Simulation summary

Crystal	System	Functional	Result
product adduct in the gas-phase ligand-exchange reaction of WOCl4 with AlH3 to give WH(O)Cl3 and AlH2Cl	singlet	ωB97X-D3(BJ)	d(Al–Cl) for the bond formed by the reaction 2.10 Å; MBO of the Al–Cl bond that forms in the reaction 1.18
gaseous AlCl2(hfac)	name: dichloro(hexafluoroacetylacetonato)aluminium	ωB97X-D3(BJ)	centre-to-ligand Al–Cl distance 2.083 Å; centre-to-ligand Al–O distance 1.828 Å; angle Cl-Al-Cl 121 deg; Cl–Al–O interatomic angle 110 deg; angle O-Al-O 94 deg
product adduct in the gas-phase ligand-exchange reaction of Al(CH3)2Cl with Al(C2H5)3 to give Al(C2H5)(CH3)2 and Al(C2H5)2Cl	singlet	ωB97X-D3(BJ)	Al-Cl bond length (bond that breaks during the reaction) 2.29 Å; Mayer bond order of the reaction's scissile Al–Cl bond 0.61; Al-C bond length (bond that breaks during the reaction) 3.81 Å; Mayer bond order of the reaction's scissile Al–C bond 0.00; d(Al–C) for the bond formed by the reaction 1.95 Å; MBO of the Al–C bond that forms in the reaction 1.08
intermediate minimum on the potential energy surface for the gas-phase ligand exchange ZnCl2 + Al(CH3)3 → Zn(CH3)Cl + Al(CH3)2Cl	singlet, with both the old and the new bonds	ωB97X-D3(BJ)	d(Al–Cl) for the bond formed by the reaction 2.29 Å; MBO of the Al–Cl bond that forms in the reaction 0.55
gaseous AlCl2(NHMe)⁻	doublet, anion of: dichloro(methylamido)aluminium	ωB97X-D3(BJ)	centre-to-ligand Al–Cl distance 2.215 Å; d(Al–N) 1.825 Å; angle Cl-Al-Cl 110 deg; Cl-Al-N bond angle (min.) 105 deg; largest Cl–Al–N bond angle 107 deg
intermediate minimum on the potential energy surface for the gas-phase ligand exchange RhCl(PF3)2 + AlH(CH3)2 → RhH(PF3)2 + Al(CH3)2Cl	singlet, with both the old and the new bonds	ωB97X-D3(BJ)	d(Al–Cl) for the bond formed by the reaction 2.25 Å; MBO of the Al–Cl bond that forms in the reaction 0.65
intermediate minimum on the potential energy surface for the gas-phase ligand exchange RhCl(PF3)2 + Al(CH3)3 → Rh(CH3)(PF3)2 + Al(CH3)2Cl	singlet, with both the old and the new bonds	ωB97X-D3(BJ)	d(Al–Cl) for the bond formed by the reaction 2.28 Å; MBO of the Al–Cl bond that forms in the reaction 0.61
product adduct in the gas-phase ligand-exchange reaction of Nb(CH3)3Cl2 with Al(CH3)3 to give Nb(CH3)4Cl and Al(CH3)2Cl	singlet	ωB97X-D3(BJ)	d(Al–Cl) for the bond formed by the reaction 2.27 Å; MBO of the Al–Cl bond that forms in the reaction 0.63
the reactant complex of the gas-phase silylation AlCl3 + Si2H6 → Al(SiH3)Cl2 + SiH3Cl	singlet	ωB97X-D3(BJ)	Al-Cl bond length (bond that breaks during the reaction) 2.09 Å; Mayer bond order of the reaction's scissile Al–Cl bond 1.18; length of the Si-Si bond cleaved in the reaction 2.33 Å; Mayer BO for the Si-Si bond that undergoes cleavage 0.92; d(Al–Si) for the bond formed by the reaction 3.02 Å; MBO of the Al–Si bond that forms in the reaction 0.17
abstraction reaction Al(CH3)2Cl + SiH3 → Al(CH3)2 + SiH3Cl in the gas phase	-	ωB97X-D3(BJ)	Al–Cl interatomic distance for the bond that reacts in the first reactant 2.11 Å; MBO(Al–Cl) for the reacting bond in the first reactant 1.14; Al partial charge in the first reactant (Hirshfeld scheme) 0.58 e
gaseous AlCl2(SH)	name: dichloro(sulfanyl)aluminium	ωB97X-D3(BJ)	centre-to-ligand Al–Cl distance 2.077 Å; d(Al–S) 2.150 Å; angle Cl-Al-Cl 120 deg; Cl-Al-S bond angle (min.) 119 deg; largest Cl–Al–S bond angle 121 deg
the reactant complex of the gas-phase ligand exchange Co(tmeda)Cl2 + AlH3 → CoH(tmeda)Cl + AlH2Cl	quartet; tmeda: tetramethylethylenediamine	ωB97X-D3(BJ)	d(Al–Cl) for the bond formed by the reaction 2.35 Å; MBO of the Al–Cl bond that forms in the reaction 0.56
gaseous AlCl2(NC4H8)	name: dichloro(pyrrolidino)aluminium	ωB97X-D3(BJ)	centre-to-ligand Al–Cl distance 2.083 Å; d(Al–N) 1.745 Å; angle Cl-Al-Cl 119 deg; Cl–Al–N interatomic angle 120 deg
the reactant complex of the gas-phase protolysis AlCl3 + (CH3)2NNH2 → Al(CH3N(CH3)NH)Cl2 + HCl	singlet	ωB97X-D3(BJ)	Al-Cl bond length (bond that breaks during the reaction) 2.12 Å; Mayer bond order of the reaction's scissile Al–Cl bond 1.11; H-N bond length (bond that breaks during the reaction) 1.02 Å; Mayer bond order of the reaction's scissile H–N bond 0.96; d(Al–N) for the bond formed by the reaction 1.99 Å; MBO of the Al–N bond that forms in the reaction 0.68
vapor-phase ligand metathesis of AlF3 with Al(CH3)2Cl giving AlClF2 and Al(CH3)2F	-	ωB97X-D3(BJ)	Al-Cl bond length in the first product (bond formed by the reaction) 2.06 Å; Mayer bond order between the newly bonded Al and Cl atoms in the first product 1.27; Hirshfeld stockholder charge on the first product's aluminum atom 0.75 e; length of the new aluminum–fluorine bond in the second reaction product 1.67 Å; Mayer bond order of the new Al-F bond in the second product 1.06; Hirshfeld partial charge q(Al) in the second product 0.65 e
reactant complex of the gas-phase ligand exchange WOCl4 + Al(N(CH3)2)3 → WO(N(CH3)2)Cl3 + Al(N(CH3)2)2Cl	singlet	ωB97X-D3(BJ)	d(Al–Cl) for the bond formed by the reaction 3.67 Å; MBO of the Al–Cl bond that forms in the reaction 0.00